## MgAg₂In (space group No. 225)
DFT (r2SCAN) results
vibrational free energy at 50 K: 20 meV atom⁻¹
vibrational free energy at 100 K: 13 meV atom⁻¹
vibrational free energy at 200 K: -16 meV atom⁻¹
vibrational free energy at 298 K: -56 meV atom⁻¹
vibrational free energy at 600 K: -223 meV atom⁻¹
vibrational free energy at 1000 K: -505 meV atom⁻¹

## Y₂SiO₄Se (space group No. 57), electron carriers
HSE06+SOC results
maximum PF/τ at room temperature: 10 ×10¹⁰ W/(m K² s)
maximum PF/τ at 600 K: 25 ×10¹⁰ W/(m K² s)
maximum PF/τ at 900 K: 34 ×10¹⁰ W/(m K² s)